When a Ca$_{2}$Pd$_{3}$Sb$_{2}$(100) slab (C2/m) (9.9 Å film) is calculated with MS-PBEl, the density of states within about 0.2 eV of the Fermi level is 0.484 states/eV per atom.